Calculated properties

- luzonite Ga0.75Al0.25As, gold on the gallium site, ordered phase of the alloy: DD-RSH-CAM r_min(Au–As), charge state q = 0 2.51 Å, magnitude of the Au displacement from its lattice site for defect charge 0 0.01 Å